- tetragonal SnSiO4 in I-4: DFT (PBE) softest optical mode frequency at q = 0 (negative if unstable) 116.5 cm⁻¹, average high-frequency dielectric constant 2.613
- theta-Al2O3 in C2/m, +1% uniaxial strain along [010]: PET-OMAD-S (machine-learned potential) softest optical mode frequency at q = 0 (negative if unstable) 189.8 cm⁻¹
- GeSi5 in Imm2, at 6 GPa: PET-OMat-S (machine-learned potential) softest optical mode frequency at q = 0 (negative if unstable) 112.2 cm⁻¹
- Sr3GeTe in P3m1: MACE-MPA-0 (machine-learned potential) softest optical mode frequency at q = 0 (negative if unstable) 50.59 cm⁻¹
- monoclinic Pd2Au3In2Ge3 in P2/m: PET-OMat-S (machine-learned potential) softest optical mode frequency at q = 0 (negative if unstable) -25.32 cm⁻¹
- monoclinic HfTiSn2S8 in C2/m: MACE-MPA-0+D3(BJ) (machine-learned potential) softest optical mode frequency at q = 0 (negative if unstable) 42.61 cm⁻¹
- trigonal CdCu2O3 in P3m1: MACE-MPA-0 (machine-learned potential) softest optical mode frequency at q = 0 (negative if unstable) 16.70 cm⁻¹
- hexagonal-diamond Ge in P63/mmc, biaxially strained by +0.75% in the (0001) plane: Tersoff (force field) softest optical mode frequency at q = 0 (negative if unstable) 109.2 cm⁻¹
- sylvanite (AuAgTe4), +0.75% [010] uniaxial strain: DFT (PBEsol) softest optical mode frequency at q = 0 (negative if unstable) 47.21 cm⁻¹
- antiperovskite Sc3AlC: DFT (PBEsol) softest optical mode frequency at q = 0 (negative if unstable) 186.7 cm⁻¹
- rhombohedral LaGaIn2O6 in R3: DFT (PBE) softest optical mode frequency at q = 0 (negative if unstable) 113.1 cm⁻¹
- rhombohedral InBPSb in R3m, at a pressure of 6 GPa: r2SCAN meta-GGA softest optical mode frequency at q = 0 (negative if unstable) 63.04 cm⁻¹
- orthorhombic MnFe2 in Fmmm: MEAM (force field) softest optical mode frequency at q = 0 (negative if unstable) 102.2 cm⁻¹
- fluorite-type NiSi2, at a pressure of 4.5 GPa: GFN1-xTB (tight binding) softest optical mode frequency at q = 0 (negative if unstable) 198.5 cm⁻¹
- tetragonal TiNb2N3 in I4/mmm: DFT (PBE) softest optical mode frequency at q = 0 (negative if unstable) 118.2 cm⁻¹
- trigonal Mg3CdZn2O6 in P3m1: SevenNet-l3i5 (machine-learned potential) softest optical mode frequency at q = 0 (negative if unstable) 45.03 cm⁻¹
- cubic perovskite RbMgF3 in Pm-3m: DFT-LDA softest optical mode frequency at q = 0 (negative if unstable) 159.0 cm⁻¹, average high-frequency dielectric constant 2.276, long-wavelength refractive index n_∞ averaged over polarisation directions 1.509, n_e − n_o 0.000
- wurtzite InAs in P63mc, biaxially strained by -0.5% in the (11-20) plane: DFT (PBEsol) softest optical mode frequency at q = 0 (negative if unstable) 33.88 cm⁻¹
- orthorhombic Ag2PdO2 in Immm: r2SCAN meta-GGA softest optical mode frequency at q = 0 (negative if unstable) 35.08 cm⁻¹
- C, atomically thin sheet, uniaxially strained in-plane by +2.4%, normal to a shortest lattice vector: DFT (PBE) softest optical mode frequency at q = 0 (negative if unstable) 870.7 cm⁻¹
- WMoSe4, atomically thin sheet: PBE+U softest optical mode frequency at q = 0 (negative if unstable) 96.06 cm⁻¹
- calcite-type VBO3 in R-3c: MACE-MPA-0 (machine-learned potential) softest optical mode frequency at q = 0 (negative if unstable) 186.9 cm⁻¹
- trigonal CdGeNP in P3m1: PET-OMat-S (machine-learned potential) softest optical mode frequency at q = 0 (negative if unstable) 73.67 cm⁻¹
- trigonal Cd2SeTe in P3m1: SevenNet-0 (machine-learned potential) softest optical mode frequency at q = 0 (negative if unstable) 32.87 cm⁻¹
- orthorhombic Cd3CSe in Pmmm: MACE-MPA-0 (machine-learned potential) (remark: doubtful: it relaxed to a cell whose proportions differ from the given one's by over 8%) softest optical mode frequency at q = 0 (negative if unstable) -47.18 cm⁻¹
- trigonal Cu2ScAlO4 in P-3m1: DFT (PBEsol) softest optical mode frequency at q = 0 (negative if unstable) 57.05 cm⁻¹, average high-frequency dielectric constant 5.899
- rhombohedral Al2TeSe in R3m, keeping the Ga2TeSe lattice: PBE+D3(BJ) softest optical mode frequency at q = 0 (negative if unstable) 55.79 cm⁻¹
- dhcp Pd: DFT (PBEsol) softest optical mode frequency at q = 0 (negative if unstable) 56.38 cm⁻¹
- monoclinic NaH2PO3Te in Cm: DFT (PBEsol) softest optical mode frequency at q = 0 (negative if unstable) 63.35 cm⁻¹, average high-frequency dielectric constant 3.492, long-wavelength refractive index n_∞ averaged over polarisation directions 1.869
- zincblende ZnS, +0.8% [001] uniaxial strain: PET-OMAD-S (machine-learned potential) softest optical mode frequency at q = 0 (negative if unstable) 276.5 cm⁻¹
- cubic YB6 in Pm-3m: DFT (PBEsol) softest optical mode frequency at q = 0 (negative if unstable) 105.9 cm⁻¹
- tetragonal GaInNSb in P4/mmm: PET-OMat-S (machine-learned potential) softest optical mode frequency at q = 0 (negative if unstable) -327.0 cm⁻¹